First-principles data

[r2SCAN] orthorhombic U3Si2B4 (Cmmm): formation enthalpy = -0.41 eV/atom
[PBE] SrGaGeH (P3m1): formation enthalpy = -0.48 eV/atom